{"formula": "TiBr(ads) → Ti(ads) + Br(ads) on mixed N/Ti-terminated TiN(100)", "xc": "harmonic transition-state theory on r²SCAN+rVV10//rev-vdW-DF2", "remark": "the same calculation in rev-vdW-DF2 missed its lab check on barriers", "log10 of the rate constant of the forward reaction in s⁻¹ at 200 °C": -0.5, "log10 of the rate constant of the forward reaction in s⁻¹ at 300 °C": 1.9, "log10 of the rate constant of the forward reaction in s⁻¹ at 400 °C": 3.6, "log10 of the reverse rate constant in s⁻¹ at 300 °C, per site at unit coverages": 13.1}
{"formula": "cleavage of hydrogen from surface-bound CH₂CHCH, with CHCHCH and H both staying adsorbed, on θ-CuAl₂(001) terminated by aluminum", "xc": "harmonic transition-state theory on optB88-vdW//rev-vdW-DF2", "remark": "the same calculation in rev-vdW-DF2 missed its lab check on barriers", "log10 of the rate constant of the forward reaction in s⁻¹ at 200 °C": 3.7, "log10 of the rate constant of the forward reaction in s⁻¹ at 300 °C": 5.3, "log10 of the rate constant of the forward reaction in s⁻¹ at 400 °C": 6.5, "log10 of the reverse rate constant in s⁻¹ at 300 °C, per site at unit coverages": 5.3}
{"formula": "CH₂CH(a) → CH₂C(a) + H(a) on the Mo(110) facet", "xc": "harmonic transition-state theory on rev-vdW-DF2", "remark": "this method missed its lab check on barriers", "log10 of the rate constant of the forward reaction in s⁻¹ at 200 °C": 7.1, "log10 of the rate constant of the forward reaction in s⁻¹ at 300 °C": 8.3, "log10 of the rate constant of the forward reaction in s⁻¹ at 400 °C": 9.1, "log10 of the reverse rate constant in s⁻¹ at 300 °C, per site at unit coverages": 5.5}
{"formula": "surface reaction cyclo[CH₂CHCHCHCHCH](ads) → C₆H₆(ads) + H(ads) on Ir(211)", "xc": "harmonic transition-state theory on optB88-vdW//rev-vdW-DF2", "remark": "the same calculation in rev-vdW-DF2 missed its lab check on barriers", "log10 of the rate constant of the forward reaction in s⁻¹ at 200 °C": 7.9, "log10 of the rate constant of the forward reaction in s⁻¹ at 300 °C": 8.9, "log10 of the rate constant of the forward reaction in s⁻¹ at 400 °C": 9.7, "log10 of the reverse rate constant in s⁻¹ at 300 °C, per site at unit coverages": 4.1}
{"formula": "Ru(C₂H₅)(CO)₂* dissociation into Ru(CO)₂* and C₂H₅* on Ru(101̄1)", "xc": "harmonic transition-state theory on r²SCAN+rVV10//rev-vdW-DF2", "remark": "the same calculation in rev-vdW-DF2 missed its lab check on barriers; the barrier may be far too high, as the path may not begin at the reactant's lowest pose", "log10 of the rate constant of the forward reaction in s⁻¹ at 200 °C": 7.5, "log10 of the rate constant of the forward reaction in s⁻¹ at 300 °C": 8.5, "log10 of the rate constant of the forward reaction in s⁻¹ at 400 °C": 9.3, "log10 of the reverse rate constant in s⁻¹ at 300 °C, per site at unit coverages": 5.5}
{"formula": "SiCl₂* → SiCl* + Cl* on the Si-terminated tetragonal WSi₂(112) surface", "xc": "harmonic transition-state theory on rev-vdW-DF2", "remark": "this method missed its lab check on barriers", "log10 of the rate constant of the forward reaction in s⁻¹ at 200 °C": 9.4, "log10 of the rate constant of the forward reaction in s⁻¹ at 300 °C": 10.0, "log10 of the rate constant of the forward reaction in s⁻¹ at 400 °C": 10.4, "log10 of the reverse rate constant in s⁻¹ at 300 °C, per site at unit coverages": 7.6, "log10 of the fraction of gas-phase collisions with the surface that lead to reaction at 300 °C": 0.0}
{"formula": "bond-breaking step CH₃CH(CH₃)OH* → CH₃CH(CH₂)OH* + hydrogen adatom on rhodium (111) with a preadsorbed PF₃ density of 3.0 nm⁻²", "case": "A = 1.01 nm²", "xc": "harmonic transition-state theory on r²SCAN+rVV10//rev-vdW-DF2", "remark": "the same calculation in rev-vdW-DF2 missed its lab check on clean surfaces' barriers; the slab's lower magnetic state isn't used; may be too fast, as any rise to the separated fragments isn't counted", "log10 of the rate constant of the forward reaction in s⁻¹ at 200 °C": 5.4, "log10 of the rate constant of the forward reaction in s⁻¹ at 300 °C": 6.5, "log10 of the rate constant of the forward reaction in s⁻¹ at 400 °C": 7.3}
{"formula": "reaction AlH2(Cp)* → AlH2* + (Cp)* on Al-terminated Al3Ti(110)", "xc": "harmonic transition-state theory on optB88-vdW//rev-vdW-DF2", "remark": "the same calculation in rev-vdW-DF2 missed its lab check on barriers; the saddle is mainly another motion than the bond's breaking", "log10 of the rate constant of the forward reaction in s⁻¹ at 200 °C": 5.3, "log10 of the rate constant of the forward reaction in s⁻¹ at 300 °C": 6.7, "log10 of the rate constant of the forward reaction in s⁻¹ at 400 °C": 7.7, "log10 of the reverse rate constant in s⁻¹ at 300 °C, per site at unit coverages": 9.7, "log10 of the fraction of gas-phase collisions with the surface that lead to reaction at 300 °C": 0.0}
{"formula": "elementary step N₂H₄* → 2NH₂* on the Ni(111) surface", "xc": "harmonic transition-state theory on optB88-vdW//rev-vdW-DF2", "remark": "the same calculation in rev-vdW-DF2 missed its lab check on barriers", "log10 of the rate constant of the forward reaction in s⁻¹ at 200 °C": 9.6, "log10 of the rate constant of the forward reaction in s⁻¹ at 300 °C": 10.3, "log10 of the rate constant of the forward reaction in s⁻¹ at 400 °C": 10.9, "log10 of the reverse rate constant in s⁻¹ at 300 °C, per site at unit coverages": -3.3, "log10 of the fraction of gas-phase collisions with the surface that lead to reaction at 300 °C": 0.0}
{"formula": "the reaction Ti(N(CH3)2)2Cl* → Ti(N(CH3)2)Cl* + N(CH3)2* on Al-terminated γ-TiAl(110)", "xc": "harmonic transition-state theory on r²SCAN+rVV10//rev-vdW-DF2", "remark": "the same calculation in rev-vdW-DF2 missed its lab check on barriers; the energy of spin polarization is rev-vdW-DF2's; the slab's lower magnetic state isn't used", "log10 of the rate constant of the forward reaction in s⁻¹ at 200 °C": 2.6, "log10 of the rate constant of the forward reaction in s⁻¹ at 300 °C": 4.3, "log10 of the rate constant of the forward reaction in s⁻¹ at 400 °C": 5.5, "log10 of the reverse rate constant in s⁻¹ at 300 °C, per site at unit coverages": 6.4}
{"formula": "decomposition of (CH₃)₃CN* to CH₃C(CH₃)N* + CH₃* on the Si-terminated (101̄1) facet of hexagonal-phase MoSi₂", "xc": "harmonic transition-state theory on optB88-vdW//rev-vdW-DF2", "remark": "the same calculation in rev-vdW-DF2 missed its lab check on barriers", "log10 of the rate constant of the forward reaction in s⁻¹ at 200 °C": -7.2, "log10 of the rate constant of the forward reaction in s⁻¹ at 300 °C": -3.5, "log10 of the rate constant of the forward reaction in s⁻¹ at 400 °C": -0.9, "log10 of the reverse rate constant in s⁻¹ at 300 °C, per site at unit coverages": -7.6}
{"formula": "SiH₃SiH₂* → SiH₃* + SiH₂* on Si-terminated C54-TiSi₂(111)", "xc": "harmonic transition-state theory on RPBE//rev-vdW-DF2", "log10 of the rate constant of the forward reaction in s⁻¹ at 200 °C": 11.0, "log10 of the rate constant of the forward reaction in s⁻¹ at 300 °C": 11.3, "log10 of the rate constant of the forward reaction in s⁻¹ at 400 °C": 11.5, "log10 of the reverse rate constant in s⁻¹ at 300 °C, per site at unit coverages": 11.0}
{"formula": "CHC(C)NH₂(a) → CC(C)NH₂(a) + H(a) on the Co(0001) facet", "xc": "harmonic transition-state theory on r²SCAN+rVV10//rev-vdW-DF2", "remark": "the same calculation in rev-vdW-DF2 missed its lab check on barriers", "log10 of the rate constant of the forward reaction in s⁻¹ at 200 °C": 5.0, "log10 of the rate constant of the forward reaction in s⁻¹ at 300 °C": 6.4, "log10 of the rate constant of the forward reaction in s⁻¹ at 400 °C": 7.4, "log10 of the reverse rate constant in s⁻¹ at 300 °C, per site at unit coverages": 7.1}
{"formula": "reaction HfCpN* → HfN* + (Cp)* on Hf/N-terminated HfN(100)", "xc": "harmonic transition-state theory on RPBE//rev-vdW-DF2", "remark": "the program warned about an electronic state; DFT didn't follow the whole path", "log10 of the rate constant of the forward reaction in s⁻¹ at 200 °C": -0.3, "log10 of the rate constant of the forward reaction in s⁻¹ at 300 °C": 1.9, "log10 of the rate constant of the forward reaction in s⁻¹ at 400 °C": 3.5, "log10 of the reverse rate constant in s⁻¹ at 300 °C, per site at unit coverages": 7.9}
{"formula": "the reaction Ta(N(CH3)2)2N* → Ta(N(CH3)2)N* + N(CH3)2* on N-terminated ε-TaN(10-11)", "xc": "harmonic transition-state theory on optB88-vdW//rev-vdW-DF2", "remark": "the same calculation in rev-vdW-DF2 missed its lab check on barriers", "log10 of the rate constant of the forward reaction in s⁻¹ at 200 °C": 2.8, "log10 of the rate constant of the forward reaction in s⁻¹ at 300 °C": 4.6, "log10 of the rate constant of the forward reaction in s⁻¹ at 400 °C": 5.9, "log10 of the reverse rate constant in s⁻¹ at 300 °C, per site at unit coverages": 7.4}
{"formula": "the reaction cyclo[CCHCHCHCH]* → CHCHCHCCH* on Al-terminated RuAl(100)", "xc": "harmonic transition-state theory on optB88-vdW//rev-vdW-DF2", "remark": "the same calculation in rev-vdW-DF2 missed its lab check on barriers", "log10 of the rate constant of the forward reaction in s⁻¹ at 200 °C": -5.2, "log10 of the rate constant of the forward reaction in s⁻¹ at 300 °C": -2.0, "log10 of the rate constant of the forward reaction in s⁻¹ at 400 °C": 0.3, "base-10 logarithm of the reverse reaction rate constant in s⁻¹ at 300 °C": 4.4}
{"formula": "*AlHCl → *AlH + *Cl on the Al/Ir-terminated IrAl(110) facet", "xc": "harmonic transition-state theory on optB88-vdW//rev-vdW-DF2", "remark": "the same calculation in rev-vdW-DF2 missed its lab check on barriers; a bond is so stretched that an adsorbate may be little more than its pieces", "log10 of the rate constant of the forward reaction in s⁻¹ at 200 °C": 1.3, "log10 of the rate constant of the forward reaction in s⁻¹ at 300 °C": 3.2, "log10 of the rate constant of the forward reaction in s⁻¹ at 400 °C": 4.5}
{"formula": "the reaction SiCl2OC(CH3)(CHC(CH3)(O))* → acac* + SiCl2* on Si-terminated CoSi2(111)", "case": "acac: acetylacetonate", "xc": "harmonic transition-state theory on optB88-vdW//rev-vdW-DF2", "remark": "the same calculation in rev-vdW-DF2 missed its lab check on barriers", "log10 of the rate constant of the forward reaction in s⁻¹ at 200 °C": 9.4, "log10 of the rate constant of the forward reaction in s⁻¹ at 300 °C": 10.3, "log10 of the rate constant of the forward reaction in s⁻¹ at 400 °C": 11.0, "log10 of the reverse rate constant in s⁻¹ at 300 °C, per site at unit coverages": 11.5}
{"formula": "*CH₃I → *CH₃ + *I on the Al/Co-terminated CoAl(110) facet", "xc": "harmonic transition-state theory on r²SCAN+rVV10//rev-vdW-DF2", "remark": "the same calculation in rev-vdW-DF2 missed its lab check on barriers; the energy of spin polarization is rev-vdW-DF2's; the program warned about an electronic state; the slab's lower magnetic state isn't used", "log10 of the rate constant of the forward reaction in s⁻¹ at 200 °C": 7.5, "log10 of the rate constant of the forward reaction in s⁻¹ at 300 °C": 8.5, "log10 of the rate constant of the forward reaction in s⁻¹ at 400 °C": 9.3, "log10 of the reverse rate constant in s⁻¹ at 300 °C, per site at unit coverages": -7.4, "log10 of the fraction of gas-phase collisions with the surface that lead to reaction at 300 °C": 0.0}
{"formula": "the reaction Mo(N(CH3)2)3(NH3)* → Mo(N(CH3)2)3* + NH3* on Mo/N-terminated β-Mo2N(001)", "xc": "harmonic transition-state theory on r²SCAN+rVV10//rev-vdW-DF2", "remark": "the same calculation in rev-vdW-DF2 missed its lab check on barriers", "log10 of the rate constant of the forward reaction in s⁻¹ at 200 °C": 4.8, "log10 of the rate constant of the forward reaction in s⁻¹ at 300 °C": 6.3, "log10 of the rate constant of the forward reaction in s⁻¹ at 400 °C": 7.3}
{"formula": "conversion of adsorbed CCCHCHO and adsorbed oxygen into adsorbed CCCHCO and adsorbed OH on Cu(111)", "xc": "harmonic transition-state theory on r²SCAN+rVV10//rev-vdW-DF2", "remark": "the same calculation in rev-vdW-DF2 missed its lab check on barriers", "log10 of the forward reaction rate per site in s⁻¹ at unit coverages and 200 °C": -1.2, "log10 of the forward reaction rate per site in s⁻¹ at unit coverages and 300 °C": 1.3, "log10 of the forward reaction rate per site in s⁻¹ at unit coverages and 400 °C": 3.0, "log10 of the reverse rate constant in s⁻¹ at 300 °C, per site at unit coverages": 2.3}
{"formula": "reaction SiH* → H* + Si* on Si-terminated HfSi(210) (axes b < c < a)", "xc": "harmonic transition-state theory on r²SCAN+rVV10//rev-vdW-DF2", "remark": "the same calculation in rev-vdW-DF2 missed its lab check on barriers", "log10 of the rate constant of the forward reaction in s⁻¹ at 200 °C": 10.7, "log10 of the rate constant of the forward reaction in s⁻¹ at 300 °C": 11.1, "log10 of the rate constant of the forward reaction in s⁻¹ at 400 °C": 11.5, "log10 of the reverse rate constant in s⁻¹ at 300 °C, per site at unit coverages": 9.4}
{"formula": "surface reaction WOF₄(ads) + BH₂(ads) → WOF₃(ads) + BH₂F(ads) on W(110)", "xc": "harmonic transition-state theory on r²SCAN+rVV10//rev-vdW-DF2", "remark": "the same calculation in rev-vdW-DF2 missed its lab check on barriers", "log10 of the forward reaction rate per site in s⁻¹ at unit coverages and 200 °C": 2.8, "log10 of the forward reaction rate per site in s⁻¹ at unit coverages and 300 °C": 4.5, "log10 of the forward reaction rate per site in s⁻¹ at unit coverages and 400 °C": 5.7, "log10 of the reverse rate constant in s⁻¹ at 300 °C, per site at unit coverages": 1.0}